1. the aqueous cleavage of the Ge-O bond of Ge(OH)3-OSiH3 (a cluster model of SiGe's oxide) by HF, no further explicit waters, etchant at 1 mol/L, associative path: ωB97M-V/SMD//B3LYP-D4 (remark: this method missed its lab check) gas-phase electronic contribution to ΔG‡ at 25 °C 66.2 kJ/mol, implicit-solvent correction to the activation free energy at 25 °C 22.8 kJ/mol, ZPE part of the Gibbs barrier (25 °C) -10.5 kJ/mol, thermal enthalpy contribution to the Gibbs free energy of activation at 25 °C -3.3 kJ/mol, −TΔ‡S (25 °C) 7.0 kJ/mol
2. gaseous Mo(CO)5(PMe3), name: pentacarbonyl(trimethylphosphine)molybdenum: binary-encounter-Bethe (BEB) theory on G0W0 levels//ωB97X-D3(BJ) (remark: not checked against measurements) 50 eV total electron ionisation (EI) cross-section 32.3 Å², 70 eV total electron ionisation (EI) cross-section 34.6 Å², 100 eV total electron ionisation (EI) cross-section 34.2 Å², 200 eV total electron ionisation (EI) cross-section 27.8 Å², 500 eV total electron ionisation (EI) cross-section 16.7 Å², 1000 eV total electron ionisation (EI) cross-section 10.2 Å²
3. W2C (tungsten semicarbide) (P-31m), Sc replacing W: optB86b-vdW on r²SCAN geometries (remark: not checked against measurements) heat of solution of scandium (references: bulk Sc and bulk W) -1.56 eV
4. Mo(NH3)(PF3)3 adsorbate on the mixed molybdenum/nitrogen termination of beta-Mo2N(001): RPBE//rev-vdW-DF2 (remark: the same calculation in rev-vdW-DF2 missed its lab check; some starts fell apart, so it may be short-lived) formation energy relative to Mo(s), HF(g), PH3(g), NH3(g) and H2(g) -4.33 eV
5. baddeleyite (zirconium oxide), F–F complex (F_O–F_i), charge +1, spin 1/2, on the O site with 3 Zr at a mean 2.09 Å, about C1 symmetry, nucleus: Zr with 6 O at 2.05 to 2.29 Å and 2 F at 2.25 to 2.30 Å, 2.29 Å from the atom with the most spin: PBEsol on HSE06 geometries (remark: the isotropic part lacks core polarization) axial hyperfine parameter b of ⁹¹Zr (defined by A∥ = a + 2b) 0.39 MHz
6. Ti substituting for Ni at the coincidence interface of Si-terminated NiSi2(111) with O-terminated α-quartz SiO2(0001), one impurity atom per 0.88 nm², near-coincidence match of 7:4 surface cells, in-plane rotation 19.1°, misfit accommodated by straining SiO2 2.4% and 2.4%: r²SCAN (remark: not checked against measurements; an idealized interface, with no sites tried inside the SiO2; the partner has distorted; the two sides sheared, so it depends on the coverage; the conductor would break within itself first; the bare oxygen-rich face may have a lower form) free-surface segregation energy from its most stable form, off the lattice sites beside an empty Ni site, in bulk NiSi2 (negative if bound) (solute on the NiSi2 fracture surface) -3.15 eV
7. amorphous Ga-Zn oxide (Ga:Zn = 1:1), Ga atom (bonded to 4 O; 3.21 Å from the defect) at an O vacancy (charge +2; the missing O was bonded to 2 Ga and 2 Zn; nearest metals Ga at 2.2 Å, Zn at 2.4 Å, Zn at 2.5 Å, Ga at 2.6 Å and Ga at 3.2 Å): LAK on r²SCAN geometries (remark: such values missed their lab check; a learned potential made the glass) ⁷¹Ga quadrupolar coupling constant C_Q 13.1 MHz
8. B-O bond breaking by aqueous HF etchant in a B(OH)F-OSi(OH)3 cluster model of BSG (borosilicate glass), extra explicit waters: 3, etchant: 1 M, mechanism: associative: LC-ωPBE-D3(BJ)/SMD//B3LYP-D4 (remark: this method missed its lab check) complexation free energy at 25 °C (reactant complex minus separated reactants) 14.5 kJ/mol, free energy of the product complex with respect to the isolated reactants at 25 °C -10.0 kJ/mol
9. monoclinic HfO2(001) hydroxylated to 7.6 bridged OH groups/nm², O atom (in C5HF6O2; bonded to C, and to Hf of the surface) of reacted hexafluoroacetylacetone (enol) (split into C5HF6O2 (on Hf) and H (on O)), surface concentration Γ = 0.95 nm⁻²: r²SCAN ΔSCF on r²SCAN+rVV10 geometries (remark: not checked against measurements; other products may be lower) core-level O 1s binding-energy shift relative to O bonded to C in gaseous Hhfac -1.87 eV, initial-state part of the O 1s shift (relative to O bonded to C in gaseous Hhfac) -0.59 eV, screening contribution to the O 1s CLS vs. O bonded to C in gas-phase hfacH -1.28 eV
10. aqueous reaction of OH⁻ and N(CH3)4⁺ with Si(NH2)(OH)2-N(SiH3)2 (a model cluster for Si3N4) that breaks the Si–N bond, 1 M pre-complexed etchant, +3 explicit H2O, associative route: ωB97M-V/SMD//B3LYP-D4 (remark: this method missed its lab check; ωB97M-V's Si-N barriers are far below those from measured etch rates) gas-phase electronic contribution to ΔG‡ at 25 °C 43.6 kJ/mol, implicit-solvent correction to the activation free energy at 25 °C 11.8 kJ/mol, ZPE part of the Gibbs barrier (25 °C) -3.2 kJ/mol, thermal enthalpy contribution to the Gibbs free energy of activation at 25 °C -2.7 kJ/mol, −TΔ‡S (25 °C) 7.6 kJ/mol
11. SiC (carborundum) (P6_3mc), N_C at the C core of the basal-plane 90° Shockley partial dislocation, 4H polytype, Burgers vector 1/3⟨1-100⟩, line along ⟨11-20⟩, glide plane (0001), core structure: glide set, with the single-period reconstruction, one defect per 12.3 Å of line: dielectric-dependent r²SCAN hybrid on r²SCAN geometries (remark: the same calculation in r2SCAN missed its lab check in Si; the clean core has a lower form, which was corrected for) binding energy to the dislocation in charge state +1 (positive = attractive) 0.55 eV
12. MgZn3Se4 (magnesium zinc selenide) (P-43m), Mo replacing Mg, ordered alloy: r²SCAN with HSE06 band edges zero-phonon line (ZPL) for electron capture at q = +2 1.45 eV, lattice relaxation energy for electron capture by the +2 charge state 0.41 eV, average vibrational quantum for electron capture by a centre of charge +2 21 meV, lower bound on the Huang–Rhys factor S for electron capture in charge state +2 19.0, classical electron capture barrier for charge state +2 0.66 eV, FWHM at room temperature of the luminescence from electron capture by a centre of charge +2 0.35 eV